Relaxed structures from a DFT study of these cases:
- a 2-atom Co cluster on bare CoSi2(111), ending in a Si-Co-Si trilayer
- a single Co adatom on bare CoSi2(111), ending in a Si-Co-Si trilayer
- a 3-atom Co cluster on bare CoSi2(111), ending in a Si-Co-Si trilayer
- a 4-atom Co cluster on bare CoSi2(111), ending in a Si-Co-Si trilayer
- a 5-atom Co cluster on bare CoSi2(111), ending in a Si-Co-Si trilayer
- a 6-atom Co cluster on bare CoSi2(111), ending in a Si-Co-Si trilayer

They can include metastable forms and reference structures, such as a clean host or a free molecule. Learned potentials proposed many of the starting structures, and made any amorphous part.

A slab (Co28Si54, net moment 2.4 μB), relaxed in r2SCAN+rVV10 with the first 27 atoms held:
82
Lattice="11.2586 0 0 -5.6293 9.7502 0 0 0 26.1" pbc="T T F"
Si 0 0 2
Si 3.753 0 2
Si 7.506 0 2
Si -1.876 3.25 2
Si 1.876 3.25 2
Si 5.629 3.25 2
Si -3.753 6.5 2
Si 0 6.5 2
Si 3.753 6.5 2
Co 0 2.167 2.766
Co 3.753 2.167 2.766
Co 7.506 2.167 2.766
Co -1.876 5.417 2.766
Co 1.876 5.417 2.766
Co 5.629 5.417 2.766
Co -3.753 8.667 2.766
Co 0 8.667 2.766
Co 3.753 8.667 2.766
Si 1.876 1.083 3.532
Si 5.629 1.083 3.532
Si 9.382 1.083 3.532
Si 0 4.333 3.532
Si 3.753 4.333 3.532
Si 7.506 4.333 3.532
Si -1.876 7.584 3.532
Si 1.876 7.584 3.532
Si 5.629 7.584 3.532
Si -0.003 2.168 5.036
Si 3.755 2.168 5.036
Si 7.506 2.16 5.039
Si -1.87 5.42 5.039
Si 1.877 5.416 5.02
Si 5.623 5.42 5.039
Si -3.753 8.664 5.036
Si 0 8.667 5.021
Si 3.754 8.667 5.021
Co 1.877 1.083 5.848
Co 7.506 4.333 5.838
Co 1.877 7.583 5.821
Co 5.628 1.073 5.861
Co 9.384 1.073 5.861
Co 0.01 4.337 5.861
Co 3.743 4.337 5.862
Co -1.868 7.59 5.861
Co 5.621 7.59 5.862
Si -1.873 3.248 6.648
Si 5.627 3.248 6.647
Si -3.753 6.503 6.647
Si 0.008 0.004 6.684
Si 3.746 0.004 6.684
Si 7.506 0.011 6.68
Si 1.877 3.241 6.684
Si -0.01 6.494 6.68
Si 3.763 6.494 6.681
Si 1.877 7.583 8.005
Si 1.877 1.083 8.146
Si 7.506 4.333 8.136
Si 5.65 1.064 8.163
Si 9.362 1.064 8.163
Si 0.007 4.36 8.163
Si 3.747 4.36 8.164
Si -1.849 7.575 8.163
Si 5.603 7.575 8.164
Co -1.872 3.247 8.926
Co 5.625 3.247 8.925
Co -3.753 6.505 8.925
Co 0.003 0.002 8.983
Co 3.75 0.002 8.983
Co 1.877 3.246 8.983
Co 0.046 6.526 9.021
Co 3.707 6.526 9.022
Co 1.877 9.697 9.021
Si -0.004 2.169 9.611
Si 3.757 2.169 9.611
Si 7.506 2.163 9.591
Si -1.873 5.418 9.591
Si 5.626 5.418 9.591
Si -3.753 8.662 9.611
Si 1.877 5.298 9.803
Si -0.103 8.726 9.803
Si 3.856 8.726 9.803
Co 1.877 7.583 10.27

A slab (Co28Si54, net moment 2 μB), relaxed in RPBE with the first 27 atoms held:
82
Lattice="11.2586 0 0 -5.6293 9.7502 0 0 0 26.1" pbc="T T F"
Si 0 0 2
Si 3.753 0 2
Si 7.506 0 2
Si -1.876 3.25 2
Si 1.876 3.25 2
Si 5.629 3.25 2
Si -3.753 6.5 2
Si 0 6.5 2
Si 3.753 6.5 2
Co 0 2.167 2.766
Co 3.753 2.167 2.766
Co 7.506 2.167 2.766
Co -1.876 5.417 2.766
Co 1.876 5.417 2.766
Co 5.629 5.417 2.766
Co -3.753 8.667 2.766
Co 0 8.667 2.766
Co 3.753 8.667 2.766
Si 1.876 1.083 3.532
Si 5.629 1.083 3.532
Si 9.382 1.083 3.532
Si 0 4.333 3.532
Si 3.753 4.333 3.532
Si 7.506 4.333 3.532
Si -1.876 7.584 3.532
Si 1.876 7.584 3.532
Si 5.629 7.584 3.532
Si -0.001 2.167 5.067
Si 3.753 2.167 5.067
Si 7.506 2.163 5.066
Si -1.874 5.418 5.066
Si 1.876 5.414 5.052
Si 5.626 5.418 5.065
Si -3.753 8.666 5.067
Si -0.003 8.668 5.053
Si 3.755 8.668 5.053
Co 1.876 1.083 5.932
Co 5.626 1.074 5.931
Co 9.385 1.074 5.931
Co 0.01 4.335 5.931
Co 3.743 4.335 5.931
Co 7.506 4.333 5.907
Co -1.87 7.591 5.931
Co 1.876 7.583 5.912
Co 5.623 7.591 5.931
Si 0.004 0.002 6.799
Si 3.749 0.002 6.799
Si 7.506 0.019 6.783
Si -1.874 3.249 6.774
Si 1.876 3.245 6.799
Si 5.627 3.249 6.774
Si -3.753 6.503 6.774
Si -0.017 6.49 6.783
Si 3.769 6.49 6.783
Si 7.506 4.333 8.245
Si 1.876 7.583 8.152
Si 1.876 1.083 8.279
Si 5.65 1.072 8.275
Si 9.361 1.072 8.275
Si -0.001 4.357 8.275
Si 3.754 4.357 8.275
Si -1.856 7.571 8.275
Si 5.609 7.571 8.275
Co -1.867 3.244 9.106
Co 5.619 3.244 9.106
Co 1.876 3.259 9.146
Co -3.753 6.512 9.106
Co -1.869 9.746 9.146
Co 5.622 9.746 9.146
Co 0.024 6.514 9.17
Co 3.729 6.514 9.17
Co 1.876 9.723 9.17
Si 0.001 2.166 9.825
Si 3.752 2.166 9.825
Si 7.506 2.182 9.799
Si -1.89 5.409 9.799
Si 5.643 5.409 9.799
Si -3.753 8.668 9.825
Si 1.876 5.314 10.003
Si -0.089 8.718 10.003
Si 3.842 8.718 10.003
Co 1.877 7.584 10.421

A slab (Co29Si54, net moment 4.8 μB), relaxed in r2SCAN+rVV10 with the first 27 atoms held:
83
Lattice="11.2586 0 0 -5.6293 9.7502 0 0 0 26.1" pbc="T T F"
Si 0 0 2
Si 3.753 0 2
Si 7.506 0 2
Si -1.876 3.25 2
Si 1.876 3.25 2
Si 5.629 3.25 2
Si -3.753 6.5 2
Si 0 6.5 2
Si 3.753 6.5 2
Co 0 2.167 2.766
Co 3.753 2.167 2.766
Co 7.506 2.167 2.766
Co -1.876 5.417 2.766
Co 1.876 5.417 2.766
Co 5.629 5.417 2.766
Co -3.753 8.667 2.766
Co 0 8.667 2.766
Co 3.753 8.667 2.766
Si 1.876 1.083 3.532
Si 5.629 1.083 3.532
Si 9.382 1.083 3.532
Si 0 4.333 3.532
Si 3.753 4.333 3.532
Si 7.506 4.333 3.532
Si -1.876 7.584 3.532
Si 1.876 7.584 3.532
Si 5.629 7.584 3.532
Si -0.018 2.177 5.018
Si 3.753 2.169 5.024
Si 7.516 2.168 5.032
Si -1.873 5.407 5.032
Si 1.876 5.414 5.04
Si 5.63 5.416 5.034
Si -3.755 8.665 5.024
Si -0.004 8.669 5.035
Si 3.755 8.668 5.04
Co 1.855 1.095 5.81
Co 5.634 1.095 5.848
Co -1.885 7.573 5.848
Co 9.389 1.087 5.865
Co -0.001 4.325 5.865
Co 3.758 4.324 5.867
Co 7.507 4.333 5.86
Co 1.872 7.586 5.853
Co 5.639 7.584 5.867
Si -1.874 9.748 6.597
Si 7.505 0.004 6.654
Si 1.878 3.268 6.673
Si 5.637 3.251 6.683
Si 9.378 3.252 6.688
Si -0.004 6.498 6.654
Si 3.754 6.499 6.653
Si 7.508 6.493 6.683
Si 5.614 9.74 6.673
Si 1.855 1.095 7.991
Si 5.614 1.073 8.138
Si -1.876 7.601 8.138
Si 9.407 1.068 8.164
Si 0.025 4.319 8.164
Si 3.739 4.326 8.165
Si 7.51 4.331 8.158
Si 1.875 7.584 8.153
Si 5.629 7.599 8.165
Co 3.697 0.032 8.89
Co 7.496 0.008 8.941
Co -0.012 6.504 8.941
Co 3.756 6.498 8.937
Co 0.047 0.009 9.023
Co -1.865 3.243 8.99
Co 1.892 3.204 9.023
Co 5.634 3.238 8.992
Co -3.74 6.502 8.992
Si 7.523 2.168 9.603
Si -1.869 5.401 9.603
Si 1.873 5.416 9.588
Si 5.633 5.414 9.606
Si -0.012 8.673 9.634
Si 3.752 8.669 9.588
Si -0.075 2.209 9.777
Si 3.844 2.25 9.814
Si -3.779 8.546 9.814
Co 1.893 1.074 10.232
Co -1.791 9.704 11.14

A slab (Co29Si54, net moment 3.7 μB), relaxed in RPBE with the first 27 atoms held:
83
Lattice="11.2586 0 0 -5.6293 9.7502 0 0 0 26.1" pbc="T T F"
Si 0 0 2
Si 3.753 0 2
Si 7.506 0 2
Si -1.876 3.25 2
Si 1.876 3.25 2
Si 5.629 3.25 2
Si -3.753 6.5 2
Si 0 6.5 2
Si 3.753 6.5 2
Co 0 2.167 2.766
Co 3.753 2.167 2.766
Co 7.506 2.167 2.766
Co -1.876 5.417 2.766
Co 1.876 5.417 2.766
Co 5.629 5.417 2.766
Co -3.753 8.667 2.766
Co 0 8.667 2.766
Co 3.753 8.667 2.766
Si 1.876 1.083 3.532
Si 5.629 1.083 3.532
Si 9.382 1.083 3.532
Si 0 4.333 3.532
Si 3.753 4.333 3.532
Si 7.506 4.333 3.532
Si -1.876 7.584 3.532
Si 1.876 7.584 3.532
Si 5.629 7.584 3.532
Si -0.023 2.18 5.051
Si 3.754 2.17 5.058
Si 7.518 2.172 5.062
Si -1.875 5.404 5.062
Si 1.875 5.416 5.068
Si 5.63 5.416 5.065
Si -3.755 8.664 5.058
Si 0 8.667 5.065
Si 3.753 8.668 5.068
Co 1.85 1.099 5.891
Co 5.64 1.096 5.913
Co 9.386 1.088 5.941
Co -0.002 4.327 5.941
Co 3.757 4.326 5.934
Co 7.506 4.333 5.939
Co -1.882 7.568 5.913
Co 1.872 7.586 5.924
Co 5.637 7.584 5.934
Si -1.875 9.749 6.696
Si 7.505 0.003 6.779
Si 1.879 3.273 6.788
Si 5.634 3.252 6.798
Si 9.38 3.251 6.809
Si -0.003 6.499 6.779
Si 3.754 6.5 6.779
Si 7.507 6.496 6.798
Si 5.61 9.736 6.788
Si 1.854 1.096 8.132
Si 5.613 1.073 8.245
Si -1.875 7.602 8.245
Si 9.4 1.061 8.287
Si 0.028 4.329 8.287
Si 3.741 4.333 8.272
Si 7.505 4.334 8.287
Si 1.877 7.583 8.265
Si 5.624 7.594 8.272
Co 3.704 0.028 9.024
Co 7.484 0.007 9.122
Co -0.018 6.515 9.122
Co 3.761 6.495 9.119
Co -1.861 3.241 9.16
Co 1.901 3.224 9.182
Co 5.617 3.232 9.157
Co -3.744 6.52 9.157
Co -5.594 9.742 9.182
Si 7.512 2.172 9.817
Si -1.878 5.409 9.817
Si 1.87 5.432 9.799
Si 5.639 5.411 9.821
Si 3.736 8.665 9.799
Si -0.03 8.684 9.866
Si -0.061 2.202 9.974
Si 3.854 2.228 10.06
Si -3.756 8.549 10.06
Co 1.91 1.064 10.419
Co -1.81 9.712 11.313

A slab (Co30Si54, net moment 6.2 μB), relaxed in r2SCAN+rVV10 with the first 27 atoms held:
84
Lattice="11.2586 0 0 -5.6293 9.7502 0 0 0 26.1" pbc="T T F"
Si 0 0 2
Si 3.753 0 2
Si 7.506 0 2
Si -1.876 3.25 2
Si 1.876 3.25 2
Si 5.629 3.25 2
Si -3.753 6.5 2
Si 0 6.5 2
Si 3.753 6.5 2
Co 0 2.167 2.766
Co 3.753 2.167 2.766
Co 7.506 2.167 2.766
Co -1.876 5.417 2.766
Co 1.876 5.417 2.766
Co 5.629 5.417 2.766
Co -3.753 8.667 2.766
Co 0 8.667 2.766
Co 3.753 8.667 2.766
Si 1.876 1.083 3.532
Si 5.629 1.083 3.532
Si 9.382 1.083 3.532
Si 0 4.333 3.532
Si 3.753 4.333 3.532
Si 7.506 4.333 3.532
Si -1.876 7.584 3.532
Si 1.876 7.584 3.532
Si 5.629 7.584 3.532
Si -0.008 2.153 5.029
Si 3.745 2.173 5.045
Si 7.502 2.169 5.045
Si -1.882 5.42 5.031
Si 1.876 5.417 5.023
Si 5.62 5.421 5.045
Si -3.768 8.675 5.047
Si -0.006 8.67 5.031
Si 3.761 8.68 5.029
Co -0.001 4.32 5.816
Co -1.887 7.59 5.85
Co 1.888 7.591 5.816
Co 1.865 1.095 5.863
Co 5.618 1.077 5.852
Co 9.382 1.083 5.862
Co 3.734 4.344 5.87
Co 7.505 4.346 5.852
Co 5.613 7.587 5.863
Si 3.735 0.004 6.649
Si 7.499 0.021 6.642
Si 9.361 3.245 6.642
Si 5.619 3.256 6.626
Si -0.012 6.507 6.582
Si 7.493 6.514 6.648
Si 11.255 0.002 6.663
Si 1.88 3.247 6.667
Si 3.757 6.498 6.667
Si -0.025 4.346 7.999
Si 1.853 7.598 7.999
Si 5.635 1.083 8.141
Si 7.508 4.329 8.141
Si -1.853 7.57 8.135
Si 1.86 1.112 8.159
Si 9.351 1.101 8.155
Si 3.73 4.346 8.165
Si 5.596 7.583 8.159
Co 5.616 3.258 8.911
Co 0.04 6.477 8.893
Co 11.24 0.01 8.972
Co -1.868 3.275 8.976
Co 1.838 3.284 9.023
Co -3.761 6.515 8.951
Co 3.704 6.516 9.023
Co -1.893 9.749 8.951
Co 1.859 9.73 8.976
Si 7.488 2.177 9.545
Si 3.744 2.173 9.552
Si 5.619 5.421 9.552
Si -3.779 8.681 9.563
Si -0.029 2.087 9.719
Si -1.968 5.471 9.726
Si -0.093 8.719 9.726
Si 3.807 8.732 9.719
Si 2.014 5.337 9.942
Co -0.037 4.327 10.237
Co 1.863 7.618 10.237
Co -0.038 6.522 11.201

A slab (Co30Si54, net moment 6.3 μB), relaxed in r2SCAN+rVV10 with the first 27 atoms held:
84
Lattice="11.2586 0 0 -5.6293 9.7502 0 0 0 26.1" pbc="T T F"
Si 0 0 2
Si 3.753 0 2
Si 7.506 0 2
Si -1.876 3.25 2
Si 1.876 3.25 2
Si 5.629 3.25 2
Si -3.753 6.5 2
Si 0 6.5 2
Si 3.753 6.5 2
Co 0 2.167 2.766
Co 3.753 2.167 2.766
Co 7.506 2.167 2.766
Co -1.876 5.417 2.766
Co 1.876 5.417 2.766
Co 5.629 5.417 2.766
Co -3.753 8.667 2.766
Co 0 8.667 2.766
Co 3.753 8.667 2.766
Si 1.876 1.083 3.532
Si 5.629 1.083 3.532
Si 9.382 1.083 3.532
Si 0 4.333 3.532
Si 3.753 4.333 3.532
Si 7.506 4.333 3.532
Si -1.876 7.584 3.532
Si 1.876 7.584 3.532
Si 5.629 7.584 3.532
Si -0.003 2.15 5.022
Si 3.751 2.169 5.038
Si 7.509 2.165 5.041
Si -1.876 5.418 5.026
Si 1.879 5.415 5.018
Si 5.626 5.418 5.038
Si -3.761 8.671 5.039
Si -0.001 8.666 5.026
Si 3.766 8.677 5.022
Co 0.007 4.316 5.825
Co 1.895 7.587 5.825
Co 1.871 1.09 5.869
Co 5.626 1.073 5.857
Co 9.39 1.078 5.87
Co 3.74 4.341 5.878
Co 7.513 4.341 5.857
Co -1.879 7.585 5.857
Co 5.621 7.585 5.869
Si 5.631 3.249 6.647
Si -0.003 6.502 6.607
Si 7.508 0.015 6.666
Si 1.888 3.239 6.691
Si 9.37 3.241 6.666
Si -3.755 6.509 6.674
Si 3.768 6.495 6.691
Si -5.622 9.746 6.693
Si -1.885 9.748 6.674
Si -0.014 4.338 8.016
Si 1.866 7.593 8.016
Si -1.848 7.567 8.149
Si 1.873 1.103 8.171
Si 5.646 1.077 8.154
Si 9.365 1.093 8.168
Si 3.743 4.339 8.179
Si 7.519 4.322 8.154
Si 5.61 7.577 8.171
Co 5.628 3.251 8.93
Co 0.049 6.472 8.925
Co 11.256 0.001 9.003
Co -1.853 3.27 9.001
Co 1.849 3.276 9.046
Co -3.75 6.508 8.976
Co 3.717 6.511 9.046
Co -1.882 9.744 8.976
Co 1.871 9.72 9.001
Si 3.761 2.166 9.584
Si 7.501 2.17 9.576
Si 5.634 5.41 9.584
Si -3.759 8.67 9.598
Si -0.016 2.076 9.756
Si -1.958 5.463 9.751
Si -0.081 8.715 9.751
Si 3.823 8.726 9.755
Si 2.033 5.327 9.963
Co -0.021 4.319 10.264
Co 1.878 7.609 10.264
Co -0.013 6.507 11.237

A slab (Co30Si54, net moment 4.6 μB), relaxed in RPBE with the first 27 atoms held:
84
Lattice="11.2586 0 0 -5.6293 9.7502 0 0 0 26.1" pbc="T T F"
Si 0 0 2
Si 3.753 0 2
Si 7.506 0 2
Si -1.876 3.25 2
Si 1.876 3.25 2
Si 5.629 3.25 2
Si -3.753 6.5 2
Si 0 6.5 2
Si 3.753 6.5 2
Co 0 2.167 2.766
Co 3.753 2.167 2.766
Co 7.506 2.167 2.766
Co -1.876 5.417 2.766
Co 1.876 5.417 2.766
Co 5.629 5.417 2.766
Co -3.753 8.667 2.766
Co 0 8.667 2.766
Co 3.753 8.667 2.766
Si 1.876 1.083 3.532
Si 5.629 1.083 3.532
Si 9.382 1.083 3.532
Si 0 4.333 3.532
Si 3.753 4.333 3.532
Si 7.506 4.333 3.532
Si -1.876 7.584 3.532
Si 1.876 7.584 3.532
Si 5.629 7.584 3.532
Si -0.003 2.149 5.053
Si 3.752 2.167 5.066
Si 7.507 2.166 5.068
Si -1.879 5.42 5.057
Si 1.877 5.416 5.051
Si 5.628 5.417 5.066
Si -3.764 8.673 5.066
Si -0.004 8.668 5.058
Si 3.767 8.678 5.053
Co 1.871 1.089 5.943
Co 5.626 1.074 5.924
Co 9.389 1.079 5.947
Co 0.003 4.314 5.903
Co 3.741 4.34 5.941
Co 7.512 4.341 5.924
Co -1.888 7.59 5.924
Co 1.895 7.59 5.903
Co 5.622 7.585 5.943
Si -0.009 6.505 6.709
Si 3.745 0 6.789
Si 7.504 0.016 6.782
Si 1.891 3.241 6.798
Si 9.367 3.243 6.782
Si 5.629 3.25 6.766
Si -3.757 6.507 6.789
Si 3.768 6.492 6.798
Si -5.625 9.747 6.808
Si -0.007 4.346 8.15
Si 1.862 7.583 8.15
Si 1.875 1.103 8.288
Si 5.642 1.077 8.261
Si 9.358 1.097 8.287
Si 3.748 4.336 8.28
Si 7.518 4.326 8.261
Si -1.849 7.568 8.256
Si 5.611 7.574 8.288
Co 5.627 3.251 9.096
Co -3.742 6.506 9.137
Co 0.034 6.481 9.059
Co -1.877 9.738 9.137
Co 11.245 0.008 9.162
Co -1.86 3.273 9.164
Co 1.863 3.279 9.187
Co 3.721 6.497 9.187
Co 1.864 9.724 9.164
Si 3.764 2.163 9.782
Si 7.492 2.175 9.768
Si 5.638 5.409 9.782
Si -3.76 8.671 9.801
Si -0.007 2.087 9.961
Si -1.952 5.486 9.989
Si -0.098 8.698 9.989
Si 3.819 8.713 9.961
Si 2.022 5.333 10.17
Co -0.026 4.34 10.451
Co 1.857 7.603 10.451
Co -0.006 6.503 11.423

A slab (Co31Si54, net moment 8.2 μB), relaxed in r2SCAN+rVV10 with the first 27 atoms held:
85
Lattice="11.2586 0 0 -5.6293 9.7502 0 0 0 26.1" pbc="T T F"
Si 0 0 2
Si 3.753 0 2
Si 7.506 0 2
Si -1.876 3.25 2
Si 1.876 3.25 2
Si 5.629 3.25 2
Si -3.753 6.5 2
Si 0 6.5 2
Si 3.753 6.5 2
Co 0 2.167 2.766
Co 3.753 2.167 2.766
Co 7.506 2.167 2.766
Co -1.876 5.417 2.766
Co 1.876 5.417 2.766
Co 5.629 5.417 2.766
Co -3.753 8.667 2.766
Co 0 8.667 2.766
Co 3.753 8.667 2.766
Si 1.876 1.083 3.532
Si 5.629 1.083 3.532
Si 9.382 1.083 3.532
Si 0 4.333 3.532
Si 3.753 4.333 3.532
Si 7.506 4.333 3.532
Si -1.876 7.584 3.532
Si 1.876 7.584 3.532
Si 5.629 7.584 3.532
Si 7.504 2.142 5.033
Si -1.872 5.419 5.04
Si 1.873 5.423 5.048
Si 5.622 5.417 5.04
Si -3.756 8.67 5.043
Si 0.004 8.675 5.045
Si 3.743 8.674 5.043
Si -0.007 2.171 5.05
Si 3.752 2.169 5.05
Co 1.869 1.085 5.848
Co 7.503 4.308 5.808
Co -1.87 7.587 5.837
Co 5.612 7.585 5.837
Co 5.631 1.087 5.856
Co 9.372 1.087 5.859
Co -0.01 4.344 5.858
Co 3.752 4.346 5.859
Co 1.873 7.59 5.851
Si 3.747 0.004 6.618
Si 11.246 0.003 6.627
Si -1.864 3.245 6.64
Si 5.6 3.243 6.636
Si 1.867 3.257 6.628
Si -3.759 6.511 6.562
Si -0.004 6.51 6.645
Si 7.499 0.003 6.656
Si 3.74 6.513 6.652
Si 7.484 4.338 7.99
Si 1.871 1.085 8.149
Si -1.894 7.587 8.132
Si 1.866 7.597 8.144
Si 5.632 7.592 8.125
Si 5.62 1.105 8.153
Si 9.38 1.106 8.154
Si -0.015 4.335 8.157
Si 3.752 4.335 8.156
Co 1.869 3.266 8.928
Co 7.497 6.453 8.851
Co -1.885 9.747 8.915
Co 5.621 9.743 8.927
Co 7.498 0.013 8.974
Co 5.636 3.279 8.97
Co 9.357 3.287 8.972
Co -0.011 6.513 8.96
Co 3.743 6.521 8.97
Si -0.005 2.165 9.543
Si 3.735 2.162 9.544
Si 1.863 5.433 9.57
Si -3.758 8.658 9.619
Si -0.015 8.684 9.572
Si 3.737 8.687 9.577
Si 7.492 2.09 9.705
Si 5.544 5.476 9.697
Si -1.801 5.498 9.766
Co 7.519 4.298 10.25
Co -3.838 6.689 11.137
Co 6.16 4.901 11.955
Co -2.542 5.015 12.042

A slab (Co31Si54, net moment 7.8 μB), relaxed in r2SCAN+rVV10 with the first 27 atoms held:
85
Lattice="11.2586 0 0 -5.6293 9.7502 0 0 0 26.1" pbc="T T F"
Si 0 0 2
Si 3.753 0 2
Si 7.506 0 2
Si -1.876 3.25 2
Si 1.876 3.25 2
Si 5.629 3.25 2
Si -3.753 6.5 2
Si 0 6.5 2
Si 3.753 6.5 2
Co 0 2.167 2.766
Co 3.753 2.167 2.766
Co 7.506 2.167 2.766
Co -1.876 5.417 2.766
Co 1.876 5.417 2.766
Co 5.629 5.417 2.766
Co -3.753 8.667 2.766
Co 0 8.667 2.766
Co 3.753 8.667 2.766
Si 1.876 1.083 3.532
Si 5.629 1.083 3.532
Si 9.382 1.083 3.532
Si 0 4.333 3.532
Si 3.753 4.333 3.532
Si 7.506 4.333 3.532
Si -1.876 7.584 3.532
Si 1.876 7.584 3.532
Si 5.629 7.584 3.532
Si -0.002 2.165 5.018
Si 3.755 2.165 5.018
Si 7.506 2.168 5.037
Si -1.889 5.424 5.024
Si 1.876 5.419 5.018
Si 5.642 5.424 5.025
Si -3.753 8.652 5.025
Si -0.001 8.666 5.037
Si 3.754 8.666 5.037
Co 1.876 1.071 5.835
Co -0.01 4.339 5.835
Co 3.763 4.339 5.835
Co 5.618 1.089 5.867
Co 9.393 1.089 5.868
Co 7.506 4.337 5.877
Co -1.88 7.581 5.877
Co 1.876 7.571 5.868
Co 5.633 7.581 5.878
Si 7.506 0 6.644
Si 1.876 3.25 6.603
Si 5.644 3.247 6.68
Si 9.368 3.247 6.68
Si -3.753 6.5 6.698
Si -0.005 6.514 6.68
Si 3.758 6.514 6.68
Si -1.867 9.739 6.68
Si 5.62 9.739 6.68
Si 1.876 1.108 8.024
Si 0.021 4.321 8.024
Si 3.731 4.321 8.024
Si 5.62 1.089 8.158
Si 9.392 1.089 8.158
Si 7.506 4.322 8.173
Si -1.867 7.589 8.173
Si 1.876 7.572 8.158
Si 5.62 7.589 8.173
Co 7.506 0 8.929
Co 0.02 0.012 9.026
Co 3.733 0.012 9.026
Co -1.855 3.261 9.026
Co 1.876 3.25 8.972
Co 5.608 3.261 9.026
Co -3.753 6.5 9.014
Co 0.001 6.476 9.026
Co 3.752 6.476 9.026
Si 7.506 2.153 9.561
Si 0.012 8.673 9.561
Si 3.741 8.674 9.561
Si -1.954 5.461 9.738
Si 5.707 5.462 9.737
Si -3.753 8.577 9.738
Si -0.149 2.081 9.904
Si 3.901 2.081 9.903
Si 1.877 5.588 9.904
Co 1.877 1.062 10.265
Co -0.018 4.343 10.264
Co 3.771 4.343 10.264
Co 1.876 3.25 11.28

A slab (Co31Si54, net moment 7.8 μB), relaxed in r2SCAN+rVV10 with the first 27 atoms held:
85
Lattice="11.2586 0 0 -5.6293 9.7502 0 0 0 26.1" pbc="T T F"
Si 0 0 2
Si 3.753 0 2
Si 7.506 0 2
Si -1.876 3.25 2
Si 1.876 3.25 2
Si 5.629 3.25 2
Si -3.753 6.5 2
Si 0 6.5 2
Si 3.753 6.5 2
Co 0 2.167 2.766
Co 3.753 2.167 2.766
Co 7.506 2.167 2.766
Co -1.876 5.417 2.766
Co 1.876 5.417 2.766
Co 5.629 5.417 2.766
Co -3.753 8.667 2.766
Co 0 8.667 2.766
Co 3.753 8.667 2.766
Si 1.876 1.083 3.532
Si 5.629 1.083 3.532
Si 9.382 1.083 3.532
Si 0 4.333 3.532
Si 3.753 4.333 3.532
Si 7.506 4.333 3.532
Si -1.876 7.584 3.532
Si 1.876 7.584 3.532
Si 5.629 7.584 3.532
Si -0.013 2.174 5.024
Si 3.753 2.169 5.017
Si 7.519 2.174 5.024
Si -1.876 5.402 5.024
Si 1.875 5.416 5.037
Si 5.63 5.416 5.036
Si -3.755 8.665 5.017
Si 0.002 8.666 5.018
Si 3.753 8.668 5.037
Co 1.866 1.089 5.834
Co 5.64 1.089 5.834
Co -1.877 7.572 5.834
Co 9.382 1.087 5.877
Co -0.004 4.331 5.877
Co 3.753 4.321 5.867
Co 7.509 4.331 5.877
Co 1.865 7.59 5.867
Co 5.64 7.59 5.867
Si 3.753 0 6.603
Si 3.753 6.5 6.643
Si -1.877 3.25 6.697
Si 1.871 3.264 6.679
Si 5.634 3.264 6.679
Si 0.01 6.489 6.679
Si 7.496 6.489 6.679
Si 1.891 9.747 6.68
Si 5.614 9.747 6.679
Si 1.897 1.072 8.023
Si 5.609 1.072 8.023
Si -1.877 7.607 8.023
Si 9.382 1.073 8.172
Si 0.009 4.339 8.172
Si 3.753 4.322 8.157
Si 7.496 4.339 8.172
Si 1.867 7.589 8.158
Si 5.639 7.589 8.158
Co 3.753 6.5 8.928
Co 0.021 0.011 9.025
Co 3.753 0 8.971
Co 7.485 0.011 9.025
Co -1.876 3.25 9.013
Co 1.877 3.226 9.025
Co 5.629 3.226 9.025
Co -3.732 6.512 9.025
Co -0.02 6.512 9.025
Si 1.888 5.424 9.561
Si 5.617 5.424 9.561
Si 3.753 8.653 9.561
Si -0.078 2.212 9.738
Si 7.584 2.212 9.737
Si -1.877 5.327 9.737
Si 3.753 2.337 9.9
Si -3.9 8.582 9.9
Si 0.148 8.581 9.902
Co 1.859 1.093 10.262
Co 5.647 1.093 10.263
Co -1.876 7.562 10.263
Co 3.753 0 11.279

A slab (Co31Si54, net moment 8 μB), relaxed in r2SCAN+rVV10 with the first 27 atoms held:
85
Lattice="11.2586 0 0 -5.6293 9.7502 0 0 0 26.1" pbc="T T F"
Si 0 0 2
Si 3.753 0 2
Si 7.506 0 2
Si -1.876 3.25 2
Si 1.876 3.25 2
Si 5.629 3.25 2
Si -3.753 6.5 2
Si 0 6.5 2
Si 3.753 6.5 2
Co 0 2.167 2.766
Co 3.753 2.167 2.766
Co 7.506 2.167 2.766
Co -1.876 5.417 2.766
Co 1.876 5.417 2.766
Co 5.629 5.417 2.766
Co -3.753 8.667 2.766
Co 0 8.667 2.766
Co 3.753 8.667 2.766
Si 1.876 1.083 3.532
Si 5.629 1.083 3.532
Si 9.382 1.083 3.532
Si 0 4.333 3.532
Si 3.753 4.333 3.532
Si 7.506 4.333 3.532
Si -1.876 7.584 3.532
Si 1.876 7.584 3.532
Si 5.629 7.584 3.532
Si -0.027 2.185 5.022
Si 3.759 2.176 5.031
Si 7.518 2.169 5.029
Si -1.879 5.409 5.027
Si 1.876 5.416 5.039
Si 5.635 5.418 5.032
Si -3.757 8.662 5.029
Si 0.003 8.668 5.032
Si 3.754 8.669 5.038
Co 1.85 1.101 5.808
Co 5.64 1.096 5.844
Co -1.882 7.571 5.838
Co 9.386 1.089 5.862
Co -0.008 4.333 5.862
Co 3.764 4.331 5.863
Co 7.508 4.328 5.859
Co 1.875 7.586 5.854
Co 5.64 7.584 5.866
Si 7.507 0.003 6.649
Si 1.88 3.28 6.648
Si -1.866 9.747 6.575
Si 5.636 3.249 6.681
Si 9.381 3.25 6.684
Si -0.002 6.5 6.651
Si 3.754 6.501 6.656
Si 7.51 6.489 6.669
Si 5.606 9.738 6.657
Si 1.87 1.072 7.985
Si 5.623 1.08 8.137
Si 7.505 4.316 8.148
Si -1.866 7.589 8.119
Si 9.397 1.071 8.156
Si 0.019 4.335 8.152
Si 3.747 4.336 8.157
Si 1.874 7.59 8.15
Si 5.621 7.59 8.157
Co 3.711 0.03 8.856
Co 7.5 0.01 8.936
Co -0.015 6.509 8.946
Co 3.759 6.502 8.95
Co 0.03 0.005 8.997
Co -1.866 3.247 8.994
Co 1.893 3.232 8.965
Co 5.627 3.243 8.998
Co 7.515 6.481 8.974
Si 7.515 2.16 9.606
Si -1.867 5.405 9.591
Si 1.872 5.432 9.562
Si 5.627 5.416 9.596
Si 0.001 8.689 9.632
Si 3.741 8.671 9.584
Si -0.076 2.213 9.738
Si -3.752 8.574 9.663
Si 3.854 2.207 9.806
Co 1.87 1.159 10.229
Co -1.892 9.282 11.106
Co -4.207 9.393 11.842
Co 3.092 1.488 12.106
